First-principles data

InMoN₂ [P3̄m1, #164] by r2SCAN+rVV10 -> density 7.67 g/cm³, energy above competing phases 50 meV/atom, cohesive energy 4.93 eV/atom, states at Fermi level 0.18 per eV per atom
Ni9Ge [P4/m] by r2SCAN -> volume 10.7 Å³ per atom
V2AlAs3 [P21] by r2SCAN+rVV10 -> formation energy -0.59 eV per atom
Na₁₀Cu₆MgO₁₂ [Cm, #8] by r2SCAN+U -> formation energy -1.33 eV per atom